First-principles data

Formula, Space group, System, Functional, Remark, Result
bridged organosilica glass (SiCOH) with 25% CH₂ and 75% O bridges (simulated as Si₃₂C₁₆O₄₈H₃₂), -, "reaction Si-C + CH3OH → Si-OCH3 + H-C of one molecule with one Si-C bond, for one 1.84 Å Si–C bond selected for low product energy, attacked Si coordinated by 3 O and 1 C, leaving C by 2 H and 2 Si, at 106°, 111° and 117° to the breaking bond", r2SCAN+rVV10, this method missed its lab check on reaction energies; the glass is a bond-switching model, reaction Gibbs energy at 25 °C and 1 bar partial pressure of each gas -0.78 eV; reaction Gibbs energy at 400 °C and 1 bar partial pressure of each gas -0.19 eV; reaction Gibbs energy at 900 °C and 1 bar partial pressure of each gas 0.54 eV
a shorted capacitor of wurtzite Al0.67Sc0.33N (0001) between Mo(110) electrodes, -, "8 cation planes thick, ordered alloy with zigzag chains of the rarer cation, bcc Mo strained to fit the film, abrupt single-domain model, with Pt in place of the metal of the electrode's first plane at its top interface, polarized away from the top interface", LDA on r2SCAN+rVV10 geometries, not checked against measurements; an electrode reconstructed, shift in the top-interface electron SBH from the unmodified interface's 0.72 eV
alpha-BeO, -, "B–B defect pair (B_Be–B_Be), q = -1, point group C1", r2SCAN, -, minimum B-O bond distance at the defect site 1.437 angstrom; average B–O bond length (2 bonds) for the defect B atom farther from its nearest O 1.518 angstrom; total magnetic moment (spin contribution) 1 μB
H₃PO₄-induced splitting of Ge(OH)₃-OGe(OH)₃ (GeO₂ model cluster) at its Ge–O bond under aqueous conditions, -, "1 explicit waters beyond the reactants, c(etchant) = 1 mol/L, associative", LC-ωPBE-D3(BJ)/SMD//B3LYP-D4, this method missed its lab check, Gibbs free energy of the product complex relative to the separated reactants at 25 °C 6.9 kJ mol⁻¹
monoclinic HfO₂, -, "La–Cu defect pair (La_Hf–Cuᵢ), ground-state structure at each charge state q", HSE06, not checked against measurements, "relaxation volume in charge state 0 18.0 Å³; dE_f/dε for biaxial strain in the (001) plane, tension positive, q = 0 -378 meV/%; dE_f/dε (uniaxial stress ∥ [100], tensile ε > 0, q = 0) -117 meV/%"
amorphous oxide of In and Ga in the atomic ratio 2:1, -, "In atom (neighbours O at 2.04, 2.05, 2.10, 2.16 and 2.35 Å; nearest metal In at 3.07 Å; 2.32 Å from the defect) at interstitial H (charge +1; as a hydroxyl; nearest metals In at 2.3 Å, Ga at 2.4 Å, Ga at 2.7 Å, In at 3.0 Å and In at 3.2 Å)", HSE06 ΔSCF on r2SCAN geometries, "not checked against measurements; a learned potential made the glass; without the cell's charged background, about 0.2 eV higher per unit of positive charge", "In 3d chemical shift in binding energy, referenced to the average of all In sites in the defect-free film 0.00 eV"
cubic Co, "Fm3̄m, #225", "under uniaxial tension along [100], all other stress components relaxed", PBEsol, past the first instability in PBEsol, bond length d of the most stretched Co–Co pair at a tensile strain of 30% 2.784 angstrom; bond length d of the most stretched Co–Co pair at a tensile strain of 32.5% 2.816 angstrom; bond length d of the most stretched Co–Co pair at a tensile strain of 35% 2.849 angstrom; bond length d of the most stretched Co–Co pair at a tensile strain of 37.5% 2.883 angstrom; bond length d of the most stretched Co–Co pair at a tensile strain of 40% 2.917 angstrom; bond length d of the most stretched Co–Co pair at a tensile strain of 42.5% 2.951 angstrom
a-In–Ga–Zn–O with cation ratio In:Ga:Zn = 2:1:3, -, "O atom (bonded to 1 In and 2 Zn; to 2 In and 2 Zn without the defect; 2.50 Å from the defect) at an O vacancy (charge +2; the missing O was bonded to 1 Ga and 3 Zn; nearest metals Zn at 2.3 Å, Zn at 2.4 Å, Zn at 2.6 Å, Ga at 3.0 Å and Zn at 3.4 Å)", r2SCAN, such values missed their lab check; a learned potential made the glass, ¹⁷O quadrupole coupling C_Q (eQV_zz/h) 5.29 MHz; quadrupolar asymmetry parameter ηQ 0.15
V_As near the interface of coherently strained Al₀.₂₅Ga₀.₇₅As on GaAs(001), -, "d = 3.5 Å from interface 1 into GaAs, NN: 4 Ga", HSE06, one site in one model; the defect moves or rebonds away from this site; not converged with the cell's size; this method missed its lab check, (-1/-3) charge transition level above the VBM of GaAs 0.95 eV; depth of the (-1/-3) level below the GaAs conduction band minimum 0.30 eV; (-1/-3) charge transition level above the VBM of Al₀.₂₅Ga₀.₇₅As 1.09 eV; depth of the (-1/-3) level below the Al₀.₂₅Ga₀.₇₅As conduction band minimum 0.48 eV
amorphous Ga-Zn oxide (Ga:Zn = 1:5), -, "Zn atom (bonded to 4 O; 3.86 Å from the defect) at an O vacancy (charge +2; the missing O was bonded to 4 Zn; nearest metals Zn at 2.3 Å, Zn at 2.4 Å, Zn at 2.6 Å, Zn at 3.3 Å and Zn at 3.4 Å)", HSE06 on r2SCAN geometries, such values missed their lab check; a learned potential made the glass, zinc-67 quadrupolar coupling C_Q 19.8 MHz
a-In–Ga–Zn–O with cation ratio In:Ga:Zn = 10:1:1, -, "O atom (bonded to 2 In and 1 Zn; 3.19 Å from the defect) at an O vacancy (charge +2; the missing O was bonded to 2 In and 1 Zn; nearest metals Zn at 2.2 Å, In at 2.3 Å, In at 2.9 Å, Ga at 3.0 Å and In at 3.6 Å)", r2SCAN, such values missed their lab check; a learned potential made the glass, ¹⁷O quadrupole coupling C_Q (eQV_zz/h) 5.59 MHz; quadrupolar asymmetry parameter ηQ 0.45
zinc-blende BP, -, Pd in an interstitial position (Pdᵢ), G0W0@r2SCAN + r2SCAN relaxation energies, a lower state may be missing; less sure for a partly filled d or f shell; not converged with the cell's size; not checked against measurements, donor level (0/+) above Ev 0.22 eV
amorphous In-Zn oxide (In:Zn = 5:1), -, "O atom (bonded to 3 In and 1 Zn at 2.11 to 2.23 Å), defect-free, quenched sample 6", LAK on r2SCAN geometries, such values missed their lab check; a learned potential made the glass, ¹⁷O quadrupole coupling C_Q (eQV_zz/h) 2.79 MHz
a-In–Ga–Zn–O with cation ratio In:Ga:Zn = 1:1:4, -, "O atom (of a hydroxyl; neighbours Zn at 1.99 Å (which has 4 O), In at 2.17 Å (6 O), Ga at 2.27 Å (5 O); H at 0.982 Å; 0.98 Å from the defect) at interstitial H (charge +1; as a hydroxyl; nearest metals Zn at 2.3 Å, Ga at 2.6 Å, Ga at 2.7 Å, In at 2.9 Å and Zn at 2.9 Å)", LAK ΔSCF on r2SCAN geometries, "a learned potential made the glass; without the cell's charged background, about 0.2 eV higher per unit of positive charge", "O 1s chemical shift in binding energy, referenced to the average of all O sites in the defect-free film 1.24 eV"
amorphous ZrF₄, -, "reaction Zr(OCH3)2* + F* + Si(CH3)3(OCH3)(g) → Zr(OCH3)3* + SiF(CH3)3(g) at a top Zr atom (originally bonded to 6 F), 1.39 nm² supercell", r2SCAN+rVV10, not checked against measurements; a state may be metastable; one site of one small amorphous model, reaction energy for uptake of the ligand -0.25 eV
single F-for-O substitution in an amorphous oxide with cation composition In:Ga:Zn = 1:3:2, -, O site originally coordinated by two Ga at 1.84 and 1.85 Å and one Zn at 1.99 Å, HSE06, "a learned potential made the glass; not checked against measurements; one site in one model; one of its charges may have a lower form; the ion has left its site, so it's more like an interstitial near a neutral vacancy; it settled at another place or with other bonds", transition level (-/+) below Ec -0.41 eV
fluorine-terminated bixbyite-type Y₂O₃(111) with a F surface density of 3.1 nm⁻², -, "reaction Y* + F* + Ga(NMe2)3(g) → Y(NMe2)* + GaF(NMe2)2(g) at a top Y atom (originally bonded to 3 O and 3 F), 1.94 nm² supercell", ωB97M-V//r2SCAN+rVV10, not checked against measurements, reaction energy for uptake of the ligand 1.29 eV
crystalline GaSb (F-43m) containing 6.25 S_Sb impurities per hundred Sb sites (1.1×10²¹ cm⁻³), -, "neutral dopant repeated periodically, cell clamped at the dopant-free r2SCAN+rVV10 lattice, SO coupling ignored", HSE06 on r2SCAN geometries, not checked against measurements, rigid-band Fermi level above the CBM of the pristine host at the same electron density 0.633 eV; D(EF) for rigid bands of the pure host at matched electron density 6.3e+21 per eV per cm³
GaAs, "F4̄3m, #216", "ordered alloy with Mn on 1 of 8 Ga sites, charge-neutral Ga₇MnAs₈ cell with F4̄3m symmetry, sheared on the (111) plane in the [112̄] direction, remaining stresses relaxed to zero", r2SCAN, -, volumetric strain at a shear strain of 1.4% 0.0 %; volumetric strain at a shear strain of 3.5% 0.0 %; volumetric strain at a shear strain of 7% -0.1 %; volumetric strain at a shear strain of 10.5% -0.3 %; volumetric strain at a shear strain of 14% -0.5 %; volumetric strain at a shear strain of 17.5% -0.8 %
4H-SiC, "P6₃mc, #186", "As–F defect pair (As_Si–F_C), 4H polytype, charge 0, on the Si site with 4 C at 1.89 to 1.90 Å and the C site with 4 Si at 1.89 Å, atom: C with 3 Si at 1.86 to 1.90 Å and 1 As at 2.00 Å, 2.0 Å from the defect", PBEsol ΔSCF on r2SCAN geometries, such values missed their lab check, C 1s core-level shift relative to the same site in the perfect crystal 0.21 eV; C 1s core-level shift with respect to the site-averaged pristine bulk value 0.23 eV
amorphous oxide of Ga and Zn in the atomic ratio 5:1, -, "O atom (bonded to 3 Ga; 3.85 Å from the defect) at interstitial H (charge -1; as a hydroxyl; nearest metals Zn at 2.5 Å, Ga at 2.5 Å, Ga at 2.6 Å, Ga at 2.6 Å and Ga at 2.8 Å)", r2SCAN, "not checked against measurements; a learned potential made the glass; metals trap two of the electrons; without the cell's charged background, about 0.2 eV higher per unit of positive charge; with the core hole its sign may differ", "O 1s binding energy shift without final-state effects, relative to the O average in the defect-free film 0.41 eV; initial-state ΔBE(O 1s) vs. the same atom without the defect -0.04 eV"
amorphous oxide of Ga and Zn in the atomic ratio 1:1, -, "O atom (bonded to 2 Ga and 1 Zn at 1.81 to 1.95 Å), melt-quench model no. 3, without defects", LAK on r2SCAN geometries, such values missed their lab check; a learned potential made the glass, ¹⁷O quadrupole coupling C_Q (eQV_zz/h) 5.76 MHz
gas-phase reaction Al(CH₃)(NH₂)Cl + NH₃ → Al(NH₂)₂Cl + CH₄, -, -, PBE0-D3(BJ)//ωB97X-D3(BJ), -, enthalpy of reaction at 298 K -79.7 kJ mol⁻¹
SiGe (F-43m) with O replacing 1.56% of the Si atoms (3.7×10²⁰ cm⁻³), -, "chemically ordered alloy, ordered neutral dopants, lattice constants fixed at pristine r2SCAN values, dopant site symmetry 3m, SOC neglected", r2SCAN, "not checked against measurements; another form is close in energy, and other methods may prefer it", "shift of the valence band maximum on doping, referenced to the host atomic cores -0.055 eV; retained spectral weight at the valence band maximum (VBM) 89 %; O share of the VB edge 0.8 %; doping-induced conduction band edge shift (aligned at the host cores) 0.055 eV; Bloch character retained by the conduction band edge 89 %; O contribution to the conduction band minimum 0.7 %"
gaseous Te(NCO)2, -, name: bis(isocyanato)tellurium, G0W0@ωB97X-D3(BJ)//ωB97X-D3(BJ), -, "binding energy of occupied level 1, counted from the highest, with levels of like energy grouped 8.8 eV"
"Si0.5Ge0.5(100)-(2×1), with one Cl on each dimer atom", -, "etch step (*Ge)(*Si)GeCl2 + Cl(g) → (*Ge)GeCl3 + *Si• (Cl• breaking the Ge-Si back bond, from the Ge side; once the site has reacted with 1 Cl2), at a site where one Ge atom starts bonded to Cl at 2.18, Cl at 2.27, Si at 2.44, Ge at 2.53 Å, 1.22 nm² cell", r2SCAN+rVV10, includes the strain of a crowded layer; one random arrangement of the alloy; the path was followed in a higher electronic state, "length of the Ge–Cl bond formed in the reaction, in the product geometry 2.17 angstrom"
gaseous RuOCl4, -, name: tetrachlorooxoruthenium, binary-encounter-Bethe (BEB) theory on G0W0 levels//ωB97X-D3(BJ), not checked against measurements, electron-impact TICS at 100 eV 19.2 Å²; electron-impact TICS at 200 eV 15.2 Å²; electron-impact TICS at 500 eV 8.93 Å²; electron-impact TICS at 1000 eV 5.41 Å²
amorphous InGaZnO₄ with 6.9 OH groups/nm², -, "B atom (in BCl; bonded to Cl, and to 2 O of the surface) of the adsorbed product of the step O-H* + O-BCl2* → (O)2BCl* + HCl (earlier: BCl3 binds at O-H and loses Cl as HCl), adsorbed at an areal density of 0.86/nm²", r2SCAN ΔSCF on r2SCAN+rVV10 geometries, "not checked against measurements; one small patch, and a learned potential made the glass; the surface is metastable, as it has a lower form; the product may have lower forms", "boron 1s core-electron binding energy shift (ΔCEBE) from B bonded to 3 Cl in gaseous BCl₃ -3.26 eV; B 1s binding-energy shift excluding final-state relaxation, relative to B coordinated to 3 Cl in gaseous BCl₃ -2.44 eV; final-state contribution to the B 1s core-level shift relative to B bonded to 3 Cl in gas-phase BCl₃ -0.82 eV"
cleavage of Si₂H₆* into SiH₃SiH₂* and H* on CsCl-structured RuSi(110) with Ru/Si termination and 7.2 preadsorbed Cl per nm², -, supercell area of 0.97 nm², optB88-vdW//rev-vdW-DF2, "the same calculation in rev-vdW-DF2 missed its lab check on clean surfaces' barriers; the surface itself rearranges; an adsorbate has partly split; the layer rearranges into a higher form than its reference, and a lower one may exist", "reverse barrier height, Eb,rev, from products at infinite separation on the surface 0.32 eV"
cubic Mo₃Si, "Pm3̄n, #223", Ir at the Mo position (Ir_Mo), RPBE on r2SCAN geometries, not checked against measurements, "Ir impurity formation energy, referenced to bulk Ir and bulk Mo 0.81 eV"
CH₃ adsorbed on Mo(110) already carrying 8.0 O adatoms per square nanometre, -, supercell area of 1.12 nm², RPBE//rev-vdW-DF2, the same calculation in rev-vdW-DF2 missed its lab check on clean surfaces, Ead (negative = bound) -1.58 eV; shift in adsorption energy vs. the clean surface (positive if weaker) 0.46 eV
bare Pd(111) slab, -, "C atom (bonded to 3 C, and to Pd of the surface) of intact adsorbed Ru(EtCp)2, adsorbed at an areal density of 0.95/nm²", r2SCAN+rVV10, "partly dissociated, with a bond stretched by over 18%", smallest bond length d(C–C) 1.46 angstrom; longest C-C bond distance 1.51 angstrom; bond length between adsorbate C and surface Pd 2.17 angstrom; Δz above the uppermost heavy atom of the adsorbate-free surface 2.4 angstrom